Computed values

formula  symmetry  theory  remark  result
K2MgSiS4  I-42m  AM05  -  hole effective mass (harmonic mean over directions) 1.400 m₀
VRuFe₄  F-43m  AM05  doubtful  magnetic moment per atom 1.18 Bohr magnetons per atom
LiLu2AuO2Te2  P-4m2  MACE-MPA-0 (machine-learned potential)  -  Voigt–Reuss–Hill shear modulus 19.19 GPa; Hill Young's modulus E_H 52.01 GPa; elastic constant C11 109.1 GPa; elastic constant C12 35.89 GPa; elastic constant C13 40.02 GPa; elastic constant C33 88.71 GPa
SrCdOTe  P6₃mc  SevenNet-l3i5 (machine-learned potential)  without LO-TO splitting  highest-frequency Γ mode without LO–TO splitting 449 cm-1
MnHfN₂  P3m1  SCAN+rVV10  doubtful: a missing or small moment may come from starting with too little spin, or none  heat of formation -1.06 eV/atom
K₂YBiSe₂S₂  P2/m  r²SCAN+D3(BJ)-ATM  doubtful: it includes the strain energy of another functional's geometry  heat of formation -1.57 eV/atom
Ge7C  Pmm2  SevenNet-0 (machine-learned potential)  doubtful: it relaxed to a cell whose proportions differ from the given one's by over 8%  volume per atom 19.7 Å^3/atom
ordered Sn₀.₃₇₅Ge₀.₃₇₅Si₀.₂₅  P3m1  HSE06  -  lowest zone-center optical phonon frequency (negative if imaginary) 41.46 cm-1